First-principles data

r²SCAN+rVV10 run on melt-quenched amorphous (TiO2)0.83(PbO)0.17 (remark: a learned potential made the glass) finished: electronic dielectric constant εel = 5.42, static relative permittivity = 31.0
r²SCAN+rVV10 run on melt-quenched amorphous Si0.65La0.35O0.482N0.895 (remark: a learned potential made the glass) finished: electronic dielectric constant εel = 4.31, static relative permittivity = 16.1
r²SCAN+rVV10 run on melt-quenched amorphous ZnO–In2O3–SnO2 (83.9 mol% ZnO, 7.5 mol% In2O3, 8.6 mol% SnO2) (remark: a learned potential made the glass) finished: electronic dielectric constant εel = 4.34, static relative permittivity = 13.4
r²SCAN+rVV10 run on amorphous Si81Ca19 oxynitride with 38% N (remark: a learned potential made the glass; the cells have voids) finished: electronic dielectric constant εel = 2.98, static relative permittivity = 8.04
r²SCAN+rVV10 run on melt-quenched amorphous (Ta2O5)0.471(SiO2)0.529 (remark: a learned potential made the glass) finished: electronic dielectric constant εel = 3.34, static relative permittivity = 11.1
r²SCAN+rVV10 run on melt-quenched amorphous In2O3–WO3 (83.5 mol% In2O3, 16.5 mol% WO3) (remark: a learned potential made the glass) finished: electronic dielectric constant εel = 4.51, static relative permittivity = 17.7
r²SCAN+rVV10 run on melt-quenched amorphous ZnO–SnO2–In2O3 (43.4 mol% ZnO, 42.3 mol% SnO2, 14.3 mol% In2O3) (remark: a learned potential made the glass) finished: electronic dielectric constant εel = 4.34, static relative permittivity = 16.1
r²SCAN+rVV10 run on amorphous Ta61Ge39 oxide (remark: a learned potential made the glass) finished: electronic dielectric constant εel = 3.64, static relative permittivity = 13.1
r²SCAN+rVV10 run on melt-quenched amorphous Ge44As21Se35 (at.%) (remark: a learned potential made the glass) finished: electronic dielectric constant εel = 14.7, static relative permittivity = 22.1
r²SCAN+rVV10 run on melt-quenched amorphous Ge41S59 (at.%) (remark: a learned potential made the glass) finished: electronic dielectric constant εel = 6.46, static relative permittivity = 13.4
r²SCAN+rVV10 run on melt-quenched amorphous (SnO2)0.49(ZnO)0.406(In2O3)0.042(GeO2)0.062 (remark: a learned potential made the glass) finished: electronic dielectric constant εel = 4.20, static relative permittivity = 14.4
r²SCAN+rVV10 run on melt-quenched amorphous (Al2O3)0.89(Nb2O5)0.11 (remark: a learned potential made the glass) finished: electronic dielectric constant εel = 3.10, static relative permittivity = 9.97